First-principles data

1. monoclinic hafnium oxide, defect pair of a W-on-Hf substitution and a Zr-on-Hf substitution, charge 0, spin 1, about C1 symmetry, nucleus: W with 7 O at 2.02 to 2.20 Å, part of the defect and with the most spin: r²SCAN on HSE06 geometries N↑ − N↓ in the atom's Voronoi cell 1.470 electrons
2. 4H-silicon carbide, Re-on-Si substitution, 4H polytype, charge +1, spin 1, on the quasi-cubic site of Si, about C3v symmetry, nucleus: Si with 4 C at 1.87 to 1.91 Å, 3.09 Å from the atom with the most spin, mean of 3 alike: DD-PBE0 on HSE06 geometries N↑ − N↓ in the atom's Voronoi cell 0.023 electrons
3. diamond cubic Si [Fd-3m], S on Si's site next to interstitial Ni, charge +1, spin 1/2, about C1 symmetry, nucleus: Si with 4 Si at 2.35 to 2.36 Å, 4.64 Å from the atom with the most spin: HSE06 N↑ − N↓ in the atom's Voronoi cell 0.027 electrons, integrated s spin density inside the atomic PAW sphere 0.004 electrons, p-orbital spin population in the atom's PAW sphere 0.007 electrons, d-orbital spin population in the atom's PAW sphere 0.001 electrons
4. HfSiO4 [I41/amd], Si on Hf's site next to interstitial H, charge 0, spin 1/2, about C1 symmetry, nucleus: Hf with 8 O at 2.07 to 2.27 Å, 6.97 Å from the atom with the most spin: HSE06 (remark: this charge is never the stable one) N↑ − N↓ in the atom's Voronoi cell 0.001 electrons, d-orbital spin population in the atom's PAW sphere 0.001 electrons
5. m-zirconia, Cr-on-Zr substitution, charge -2, spin 2, about C1 symmetry, nucleus: Zr with 7 O at 2.05 to 2.32 Å, 3.52 Å from the atom with the most spin: HSE06 N↑ − N↓ in the atom's Voronoi cell 0.006 electrons, integrated s spin density inside the atomic PAW sphere 0.001 electrons, d-orbital spin population in the atom's PAW sphere 0.005 electrons
6. HfZrO4 [Pc], W on Hf's site next to a vacancy of Zr, polar orthorhombic phase, Hf and Zr in alternate (001) planes, charge -1, spin 1/2, about C1 symmetry, nucleus: W with 7 O at 1.82 to 2.38 Å, part of the defect, 4.86 Å from the atom with the most spin: r²SCAN on HSE06 geometries (remark: this charge is never the stable one) N↑ − N↓ in the atom's Voronoi cell 0.000 electrons